Simulation summary

At the GGA-PBE level, a neutral sulfur-site vacancy (V_S) (next to 1 Mo and 2 Re) in a sheet of NbMoReS6 (periodic cell with 27 atoms) shows a CBM depth below vacuum of 5.22 eV.

According to HSE06 hybrid DFT, a (110) slab of Cs2WCl6 (approximately 7 Å thick, with I on the outermost Cl sites) has a CBM depth below vacuum of 4.49 eV.